Calculated properties

Compound, Space group, Case, Functional, Surface energy γ [J/m²]
(022̄7)-oriented rhombohedral Ba₃Sc₄O₉ surface, "R3̄m, no. 166", "Ba₃Sc₄O₉-terminated, with Ba₃Sc₄O₉ beneath", r2SCAN, 1.09
(100)-oriented tetragonal Cu₂As surface, "P4/nmm, no. 129", "terminated by half a layer of Cu₂As, with Cu₂As beneath", r2SCAN, 0.79